Computed values

1. (100) tetragonal intermetallic YCu4Zn2 surface [I4/mmm], 9.5 Å thick: r2SCAN+SOC (remark: doubtful) density of states within about 0.2 eV of the Fermi level 0.379 states/eV per atom
2. (11-20) trigonal zirconium titanium arsenide ZrTiAs2 surface [P-3m1], 3.7 Å thick: SG4 density of states within about 0.2 eV of the Fermi level 0.622 states/eV per atom